First-principles data

| compound | symmetry | case | theory | remark | result |
|---|---|---|---|---|---|
| Hf2ZrN | Cmmm | - | optB88-vdW | - | calculated band gap 0.00 eV |
| Sr4SeTe3 | Cmmm | uniaxial strain ε = +1.2% along [100] | PET-MAD-S 1.6 (machine-learned potential) | - | V/N 35.9 Å3/atom |
| Pt3Cu4 | R3m | - | DFT-PBEsol | - | electronic density of states near the Fermi level (within about 0.2 eV) 0.494 states/eV per atom |
| Sr2SnPbO6 | C2/m | - | DFT (r2SCAN) | - | V/N 14.1 Å3/atom |
| Cu2HgGeSe3Te | Ama2 | - | PET-MAD-S 1.6 (machine-learned potential) | - | formation energy per atom -0.25 eV/atom |
| AuPd4In | Cmmm | - | DFT-PBEsol | - | electronic density of states near the Fermi level (within about 0.2 eV) 0.458 states/eV per atom; GH 51.36 GPa; E_Hill 140.5 GPa; Poisson's ratio (Voigt–Reuss–Hill average) 0.368; vL (polycrystal) 4.349 km s⁻¹; shear sound speed (polycrystalline) 1.986 km s⁻¹ |
| Ni5B2 | Cmmm | FM ordering | HISS | doubtful: the cell isn't fully relaxed | net spin moment 0.40 Bohr magnetons per atom |
| CdSc4Ir2 | R-3m | - | DFT (r2SCAN) | - | formation energy per atom -0.77 eV/atom |
| Zn3In3Si2TaO14 | P321 | - | hybrid DFT (HSE06) | - | calculated band gap 3.63 eV |
| SrAg2Te2 | I4/mmm | - | MACE-MPA-0 (machine-learned potential) | without LO-TO splitting | ω_max(Γ) 124 cm^-1 |
| Cd2Zn5Te7 | R3m | - | bond-order (force field) | - | elastic constant C44 20.44 GPa; Poisson's ratio (Voigt–Reuss–Hill average) 0.327; vL (polycrystal) 3.479 km s⁻¹; shear sound speed (polycrystalline) 1.764 km s⁻¹; ΘD (elastic) 191.3 K |
| IrCo5 | C2/m | - | DFT (LDA) | doubtful | V/N 10.6 Å3/atom |